First-principles data

Formula  Symmetry  Case  Functional  Median heat-carrier MFP [nm]  Median vg of heat-carrying phonons [km/s]  Median relaxation time τ of the heat carriers [ps]
Ca2Pt3O8  #166  T = 300 K  r²SCAN  120  2.8  38
MnInAlSe4  #82  T = 600 K  r2SCAN+rVV10  40  2.0  17
ordered RuSb0.5As1.5  #6  T = 300 K  r²SCAN  48  2.6  19
LaNiIO6  #149  T = 300 K  r²SCAN  31  2.9  10
Ba5Ir2O9  #150  T = 300 K  r²SCAN  22  2.0  11
ordered Sr0.5Ca0.5Y2S4  #160  T = 600 K  r2SCAN+rVV10  28  2.4  9.9
AgAlTeSe  Cc  at 300 K  r2SCAN+rVV10  21  1.5  12
ortho-II YBCO6.5  -  T = 300 K  r²SCAN  4.6  2.4  2.9
InAl11O17  P63/mmc  at 300 K  r²SCAN  19  4.9  4.0
SrCuAs  P63/mmc  at 600 K  r²SCAN  12  2.4  4.7
DyAsSe  #62  T = 600 K  r²SCAN  8.6  2.0  4.5
NdCrOSe2  #12  T = 600 K  r²SCAN  14  2.3  5.8